First-principles data

A dilute Ca solute in MoTe2 (P21/m) was studied in r²SCAN+rVV10 (remark: it replaces Mo; with a chemical potential of -0.87 eV for the replaced atom), where its E_sol relative to the pure solute element equals -0.94 eV.

S on As's site in ZnAlAsS (R3m) (in the growth that favours it most) was studied in r²SCAN with HSE06 band edges, where its defect formation energy at the valence band maximum (q = +1) equals -0.80 eV, its defect formation energy at the valence band maximum (q = 0) equals 1.44 eV and its defect formation energy at the valence band maximum (q = -1) equals 3.79 eV.

H at an interstitial site complexed with a substitutional Hf impurity at the Al site in alpha-aluminum(III) oxide was studied in HSE06, where its metastable ε(2+/+) − Ev equals 5.40 eV, its metastable Ec − ε(2+/+) equals 2.70 eV, its metastable ε(+/0) − Ev equals 3.16 eV and its metastable donor ionization energy (+/0) equals 4.95 eV.

copper antimony disulphide (Pnma, no. 62) was studied in r²SCAN+rVV10, where its layer thickness z_max − z_min from atomic coordinates equals 5.25 Å, its d_interlayer (bulk) equals 7.20 Å and its shortest distance between atoms in adjacent layers equals 3.14 Å.